{"formula": "CrPdAs", "sg": "Pnma, #62", "case": "(001) facet, 11.3-Å-thick slab", "xc": "DFT-PBEsol", "E_surf [J m⁻²]": 1.38}
{"formula": "Ta₅WC₆", "sg": "C2/m, #12", "case": "(110) facet, 8.9-Å-thick slab", "xc": "DFT-HSE06", "remark": "doubtful: it includes the strain energy of another functional's geometry", "E_surf [J m⁻²]": 2.49}
{"formula": "MgScCu₂Ga₂", "sg": "P3̄m1, #164", "xc": "DFT-r2SCAN", "density of states N(E) averaged over approximately EF ± 0.4 eV [states/eV per atom]": 0.401}
{"formula": "YPt₂Ge", "sg": "Pnma, #62", "case": "(110) facet, 7.6-Å-thick slab", "xc": "DFT-r2SCAN", "E_surf [J m⁻²]": 1.28}
{"formula": "PdSeS", "sg": "P3m1", "case": "sheet, 3 layers", "xc": "r²SCAN+D3(BJ)", "remark": "doubtful", "WF [eV]": 4.98}
{"formula": "Ca₂AgZn₃Sn₄", "sg": "P4̄m2, #115", "case": "neutral Zn-on-Sn antisite defect (Zn_Sn) (site 1 of 3), simulation box of 30 atoms", "xc": "r²SCAN+rVV10", "density of states N(E) averaged over approximately EF ± 0.4 eV [states/eV per atom]": 0.274}
{"formula": "ZrRu₂Ge₂", "sg": "I4/mmm, #139", "xc": "HISS", "bulk modulus [GPa]": 201}
{"formula": "TiTa", "sg": "P4/nmm, #129", "case": "(100) facet, 11.4-Å-thick slab", "xc": "r²SCAN+SOC", "E_surf [J m⁻²]": 2.14}
{"formula": "In₃SeF₇", "sg": "P3m1, #156", "case": "sheet, layer count 1", "xc": "HISS", "remark": "doubtful", "electron affinity χ [eV]": 3.82}
{"formula": "Zr5In3", "sg": "P63/mcm", "case": "neutral Zr vacancy (8-fold site), 32-atom cell", "xc": "DFT-r2SCAN", "average nearest-neighbor outward relaxation at the defect site [Å]": -0.116, "maximum change in position of a host atom [Å]": 0.138}
{"formula": "ZnMnAsO", "sg": "P4/nmm", "xc": "DFT-PBEsol", "largest single-site spin moment (m_max) [Bohr magnetons]": 3.526}
{"formula": "AlNbO4", "sg": "P2/c", "case": "(001) surface, 7.3 Å film", "xc": "DFT-HSE06", "computed VBM–CBM gap [eV]": 4.28}
{"formula": "La₃LuO₆", "sg": "Cm, #8", "xc": "r²SCAN+D4", "remark": "doubtful: the cell and its end members may not have kept one structure", "excess enthalpy over a mechanical mixture of P3̄m1 Lu₂O₃ and P3̄m1 La₂O₃ [meV atom⁻¹]": 33.43}
{"formula": "Mg10Zn2Sc", "sg": "P-1", "case": "far pair", "xc": "MS1", "density of states N(E) averaged over approximately EF ± 0.4 eV [states/eV per atom]": 0.407, "pair binding energy (negative = bound) [eV]": -0.072}
{"formula": "ordered Mg₀.₂Zn₀.₈S₀.₆Te₀.₄", "sg": "Cm, #8", "xc": "DFT-HSE06", "computed max. energy gap near EF [eV]": 1.294, "computed energy gap between occupied and unoccupied states [eV]": 1.294}
{"formula": "Sr₂MgGa₂As₄", "sg": "C2/m, #12", "xc": "WC", "density of states N(E) averaged over approximately EF ± 0.4 eV [states/eV per atom]": 0.154}
{"formula": "Sc₅Pd₄Si₆", "sg": "C2/m, #12", "case": "substitutional Mg on the Sc site (Mg_Sc) (12-fold site), 1/10 substitution", "xc": "mBEEF", "density of states N(E) averaged over approximately EF ± 0.4 eV [states/eV per atom]": 0.321}
{"formula": "Sn₂GeTe₄", "sg": "P1̄, #2", "case": "substitutional Bi on the Sn site (Bi_Sn), 1/10 substitution", "xc": "SOGGA", "density of states N(E) averaged over approximately EF ± 0.4 eV [states/eV per atom]": 0.397}
{"formula": "Co4PdNi", "sg": "Amm2", "case": "(110) surface, 5.4 Å film", "xc": "AM05", "remark": "doubtful: it includes the strain energy of another functional's geometry", "E_surf [J m⁻²]": 2.87}
{"formula": "InNiO3", "sg": "Pnma", "case": "(001) surface, 10.2 Å film", "xc": "DFT (LDA)", "net spin moment [μB per atom]": 0.08}
{"formula": "Hf2Zr2NbN5", "sg": "C2", "case": "W substituting for Zr (site 1 of 2), 1 in 6", "xc": "r²SCAN+SOC", "density of states N(E) averaged over approximately EF ± 0.4 eV [states/eV per atom]": 0.307}
{"formula": "Sc₂GaSn₃", "sg": "I4₁/amd, #141", "case": "(101) facet, 8.2-Å-thick slab", "xc": "DFT-PBEsol", "E_surf [J m⁻²]": 1.17}
{"formula": "YSc₂AlN₄", "sg": "R3̄m, #166", "case": "neutral Sc-on-Y antisite defect (Sc_Y), 32-atom cell, chemical potentials of the pure elements", "xc": "MACE-MPA-0 (machine-learned potential)", "defect formation energy [eV]": -0.88}
{"formula": "RhNiZn₂", "sg": "Fm3̄m, #225", "case": "neutral Rh-site vacancy (V_Rh), simulation box of 32 atoms", "xc": "LAK", "density of states N(E) averaged over approximately EF ± 0.4 eV [states/eV per atom]": 0.348}